Calculated properties

Task: estimate the r²SCAN+rVV10 result for interstitial O at the coincidence interface of B20 CoSi(001) with two sheets of graphene (one solute atom in 0.77 nm², cells matched 4:15 at the surfaces, in-plane twist 15°, graphene strains 0.8% and -3%) (remark: the same calculation in r2SCAN missed its lab check; an idealized interface, with no sites tried inside the graphene; may not be fully relaxed; the host has moments that may be an artifact; the interface was relaxed in a higher electronic state).
Answer: change in work of separation per solute atom (Rice-Wang model, solute left on the graphene surface, negative for embrittlement) 3.83 eV and change in the work of separation per area (solute on the graphene fracture surface) 0.80 J/m²